Simulation summary

Q: What does transition-state theory on r2SCAN+rVV10 give for methoxo(methyl)bis(methylcyclopentadienyl)hafnium adsorbed on a full inhibitor layer of bis(dimethylamino)dimethylsilane (bound by SiMe2(NMe2)2 + H* → SiC4H12N* + C2H7N; 2.1 per nm²), less one molecule per cell, on non-crystalline SiO2 with 4.1 surface OH groups per square nanometer (1.45 nm² cell, gas at 10 Pa) (remark: not checked against measurements; one patch of a glass that a learned potential made; the reference layer relaxed to a lower form; the slab has a lower form; with estimated vibrations)?
A: The log₁₀ of the equilibrium fractional surface coverage of the undissociated molecule at 250 °C, reactions excluded is -6.8.